Compound	Space group	Functional	Magnetic moment [μB per atom]
RbLi2I3	P-4m2	r2SCAN+rVV10	0.00
Sc3Ti2VSi3	Pmmn	PBE	0.00
SrPtCd	Pnma	r²SCAN	0.00
YGeSi	Cmcm	r²SCAN	0.00
K2NaVOF5	I4mm	r²SCAN	0.10
NaMnMoN3	Cc	r²SCAN	0.00
Gd6PdAl2	Immm	r²SCAN	0.00
CuSe3Br	Pmna	PBE	0.00
KNaPdF6	P4/nmm	r²SCAN	0.00
vacancy-ordered double perovskite Rb2TeI6	P4/mnc	r²SCAN	0.00
RbAlS2	I-42d	r2SCAN+rVV10	0.00
LiTa2O5(OH)	P1	r2SCAN+rVV10	0.00
Zr2PtC	P6_3/mmc	r²SCAN	0.00
Mn4CrO8	Cm	r2SCAN+U	0.00
Sr2CoGaO5	Cc	r²SCAN	0.00
ScRh3Si2	P6/mmm	PBE	0.00
KPo	P6_3/mmc	r2SCAN+rVV10	0.00
Mg2CdB2	R-3m	r²SCAN	0.00
Ca2HgSn	Fm-3m	PBE	0.00
perovskite CsCaCl3	-	r2SCAN0	0.00
Bi2S3	C2/c	r2SCAN+rVV10	0.00
Ca2BeP2	I-42d	HSE06	0.00
BaCaCdP2	Cmc2_1	HSE06	0.00
Eu2SiS4	Fddd	PBE	2.00
CaCrAs	Pnma	r²SCAN	0.00
Li2PdS2	Cmc2_1	r²SCAN	0.00
ordered K0.5Na0.5H	P4/mmm	r²SCAN	0.00
NaScTe2	R-3m	PBE	0.00
LiLuOF2	P21/c	PBEsol	0.00
CdZnNCl	P3m1	r²SCAN	0.00
FeCr2Te4	C2/m	PBE	0.00
KHTeOF4	P2_1	r2SCAN+rVV10	0.00